We ran DFT (r2SCAN) on Mn4AlGe (Pmc21) and found that its largest spin magnetic moment in an atom-centered sphere is 3.63 Bohr magnetons, its avg. spin splitting (VBM − 1 eV to VBM) is 0.055 eV, its avg. spin splitting (CBM to CBM + 1 eV) is 0.052 eV and its largest transport spin polarization is 37 %.
When YGe2NbO8 (I-4m2) is calculated with DFT (r2SCAN), the average Bader volume per Y atom is 11.2 Å3, the average Bader volume per Ge atom is 8.0 Å3, the average Bader volume per Nb atom is 9.0 Å3 and the average Bader volume per O atom is 13.3 Å3.
When BaSbF7 (P21/c) is calculated with DFT (r2SCAN), the average partial charge on barium by Bader partitioning is 1.75 e, the average partial charge on antimony by Bader partitioning is 3.40 e and the average partial charge on fluorine by Bader partitioning is -0.74 e.
When Cs2TiTe3 (Cmcm) is calculated with r2SCAN+rVV10, the average Bader volume per Cs atom is 41.0 Å3, the average Bader volume per Ti atom is 12.0 Å3 and the average Bader volume per Te atom is 51.9 Å3.
When SmPdAl (Pnma) is calculated with DFT (r2SCAN), the nearest-neighbour bond length d(Pd–Al) is 2.59 Å and the nearest-neighbour bond length d(Sm–Pd) is 2.86 Å.
We ran DFT (r2SCAN) on In2F3 (P-1) and found that its hole effective mass at 22° from [11−1] is 0.30 mₑ, its hole effective mass at 12° from [111] is 2.7 mₑ and its hole effective mass at 6° from [1−10] is 5.8 mₑ.
We ran DFT (r2SCAN) on barium iridate (P63mc) and found that its free-carrier plasma energy without interband screening is 2.75 eV, its lowest of the three principal unscreened plasma energies is 0.82 eV, its lowest-energy plasmon is 1.89 eV, its interband transition threshold is 3.57 eV, its optical transparency window width ΔE above the plasmon is 1.68 eV and its solar-weighted absorptance of an optically thick sample is 73 %.
We ran DFT (r2SCAN) on barium monogermanide (Cmcm) and found that its real part of the dielectric function at 633 nm is 10 and its imaginary part of the relative permittivity at 633 nm is 12.
When Nd2Al3Ge4 (Cmce) is calculated with DFT (r2SCAN), the real part of the dielectric function at 633 nm is 1.3 and the imaginary part of the relative permittivity at 633 nm is 35.
We ran r2SCAN+U on Ac5Mo2O12 (C2/m) and found that its volume per atom is 16.9 A^3/atom.
When Tb4RhIn (F-43m) is calculated with DFT (r2SCAN), the Rh-site V_zz is 10.6 ×10²¹ V/m², the η_Q(Rh) is 0.00, the In-site V_zz is 10.2 ×10²¹ V/m², the η_Q(In) is 0.00, the unsigned quadrupole coupling constant (QCC) of In is 190 MHz and the highest pure quadrupole resonance frequency of indium is 31.6 MHz.
When TlPbBr3 (R3c) is calculated with r2SCAN+rVV10, the 4p orbital population per Br atom (occupied states) is 5.4 and the VBM-referenced center of mass of the occupied Br 4p partial DOS is -1.88 eV.
We ran DFT (r2SCAN) on LaIrGa (Pnma) and found that its Fermi-level density of states is 0.62 per eV per atom.
We ran DFT (r2SCAN) on Sc2OsIr (Fm-3m) and found that its intensity reflection coefficient at 450 nm is 40 %, its intensity reflection coefficient at 550 nm is 44 %, its intensity reflection coefficient at 633 nm is 51 % and its intensity reflection coefficient at 650 nm is 51 %.
We ran DFT (r2SCAN) on L12 YPt3 (Pm-3m) and found that its 4d orbital population per Y atom (occupied states) is 2.2, its normalized first moment of the occupied Y 4d projected density of states about E_F is -3.35 eV, its 5d orbital population per Pt atom (occupied states) is 9.0 and its normalized first moment of the occupied Pt 5d projected density of states about E_F is -3.01 eV.
We ran DFT (r2SCAN) on Ca2ScGaO (P4/mmm) and found that its ε″ (interband, 3 eV) is 9.1 and its ε″ (interband, 5 eV) is 5.1.
When Cs2Pb3 (C2/c) is calculated with DFT (r2SCAN), the electron DOS mass m_de is 1.8 mₑ, the conduction-band effective DOS at room temperature is 5.9e+19 cm^-3, the ΔE to next CB is 0.55 eV, the effective mass of holes is 0.13 mₑ, the hole density-of-states effective mass is 0.90 mₑ and the effective valence band density of states (300 K) is 2.1e+19 cm^-3.
When Ca3Ni2Si4 (C2/m) is calculated with DFT (r2SCAN), the ε″ (interband, 0.5 eV) is 33, the ε″ (interband, 0.75 eV) is 27, the ε″ (interband, 1 eV) is 15, the ε″ (interband, 1.25 eV) is 17, the ε″ (interband, 1.5 eV) is 12 and the ε″ (interband, 2 eV) is 11.
When Ti6RhPd5 (Immm) is calculated with DFT (r2SCAN), the average partial charge on titanium by Bader partitioning is 1.29 e, the average partial charge on rhodium by Bader partitioning is -1.44 e and the average partial charge on palladium by Bader partitioning is -1.25 e.
When Ti2IrN (R-3m) is calculated with DFT (r2SCAN), the ε″ (interband, 3 eV) is 15 and the ε″ (interband, 5 eV) is 12.
We ran DFT (r2SCAN) on RbSrPO4 (Pnma) and found that its C44 is 15.6 GPa, its C55 is 24.0 GPa and its C66 is 31.2 GPa.
When Cs3IrF6 (C2/m) is calculated with DFT (r2SCAN), the nearest-neighbour bond length d(Ir–F) is 2.02 Å and the nearest-neighbour bond length d(Cs–F) is 2.83 Å.
When Nb4SnSiC2 (P-6m2) is calculated with DFT (r2SCAN), the worst-axis ρ_0λ is 37.8 ×10⁻¹⁶ Ω m².
When KGeNbO5 (C2/c) is calculated with DFT (r2SCAN), the 4d orbital population per Nb atom (occupied states) is 2.5, the VBM-referenced center of mass of the occupied Nb 4d partial DOS is -3.32 eV, the 2p orbital population per O atom (occupied states) is 5.0 and the VBM-referenced center of mass of the occupied O 2p partial DOS is -1.93 eV.